First-principles data

Crystal; Space group; System; Theory; Result
LaNi3Pb2; P6/mmm, No. 191; at a pressure of 3 GPa; GGA-PBE; N(E) within ~0.2 eV of EF 1.098 states/eV per atom
TaNb2VO10; Pm, No. 6; -0.75% uniaxial strain parallel to [100]; r²SCAN+D3(BJ); volume per atom 11.9 A^3/atom
PbZnSeTe; P3m1, No. 156; -; PET-OMAD-S (machine-learned potential); "C11 57.13 GPa; C12 22.01 GPa; C13 14.09 GPa; C33 43.03 GPa; C44 -12.03 GPa"
Au2AgSn; Amm2, No. 38; uniaxial strain ∥ [001]: +4.5%, transverse dimensions constant; GGA-PBEsol; "N(E) within ~0.2 eV of EF 0.296 states/eV per atom; strain energy Es 12.15 meV/atom; tension-positive uniaxial stress 4.290 GPa"
α-AuO2F6; -; -2% uniaxial strain parallel to [100]; r²SCAN+D3(BJ); "distance from gold to the furthest atom in its first coordination sphere 1.921 angstrom; mean transverse normal strain 0.633 %"
ordered ZnS0.5Se0.5; P-4m2, No. 115; -; GGA-PBE; "mass per unit volume 4.596 g/cm³; avg. NN distance rNN 2.400 angstrom"
ordered Cs0.8K0.2F; C2/m, No. 12; -; SevenNet-l3i5 (machine-learned potential); bulk elastic modulus 20 GPa
TiW; Cmmm, No. 65; (001) in-plane biaxial strain of -1%; GGA-PBEsol; "distance from tungsten to the furthest atom in its first coordination sphere 2.724 angstrom; out-of-plane strain ε⊥ for the (001) orientation 1.196 %"